Computed values

Compound & Theory & Remark & log10 of the reverse rate coefficient in s⁻¹ per surface site at 300 °C, for unit coverages of the reacting species \\
\hline
the reaction Mo(NH2)Cp2* → MoCp2(NH)* + H* on Mo/N-terminated β-Mo2N(001) & harmonic transition-state theory on r2SCAN+rVV10//rev-vdW-DF2 & the same calculation in rev-vdW-DF2 missed its lab check on barriers; the program warned about an electronic state & 1.6 \\